DFT results

formula & symmetry & system & method & total magnetic moment per atom [Bohr magnetons per atom] \\
\hline
FePdPt$_2$ & P4/mmm, tetragonal & [110] axis strained uniaxially by -1.5% & HSE06 hybrid DFT & 1.3 \\